Calculated properties

## SnSiC2 (P3m1), neutral C vacancy (site 5 of 6), 36-atom cell
GGA-PBEsol results
calculated gap between filled and empty levels: 0.000 eV